Computed values

[r²SCAN] ordered Ta3W0.875Mo0.125 [Fm-3m, #225]: shear modulus = 69 GPa, modulus of elasticity in tension = 187 GPa
[r2SCAN+U] Ca24BiCo5O36 [P-3]: shear modulus = 64 GPa, modulus of elasticity in tension = 163 GPa
[r²SCAN] Hf3Ta3N [Fd-3m, #227]: shear modulus = 64 GPa, modulus of elasticity in tension = 170 GPa
[r2SCAN+rVV10] Y7In3N2 [I4/mmm, #139]: shear modulus = 48 GPa, modulus of elasticity in tension = 120 GPa
[r²SCAN] LaHgGa [P63mc, #186]: shear modulus = 41 GPa, modulus of elasticity in tension = 101 GPa
[r²SCAN] zinc-blende BP: shear modulus = 174 GPa, modulus of elasticity in tension = 388 GPa; vs lab value: shear modulus = 136 GPa, Young's modulus = 324 GPa
[r2SCAN+rVV10] Ca3La3Pt4 [R-3]: shear modulus = 20 GPa, modulus of elasticity in tension = 53 GPa
[r2SCAN+rVV10] Ca3Bi2Se6 [R-3m, #166]: shear modulus = 26 GPa, modulus of elasticity in tension = 63 GPa